{"compound": "AlAs(001) contacted by Sb", "method": "DFT (r2SCAN)", "areal energy density of the interface [J/m^2]": 0.74}
{"compound": "N-terminated diamond(111) contacted by ScB12", "method": "DFT (r2SCAN)", "areal energy density of the interface [J/m^2]": 0.91}
{"compound": "Zr2Si on Si(001), with segregated Ge", "method": "DFT (r2SCAN)", "areal energy density of the interface [J/m^2]": 0.64}
{"compound": "Hf2Si on ZnO(10-10)", "method": "DFT (r2SCAN)", "areal energy density of the interface [J/m^2]": -3.39}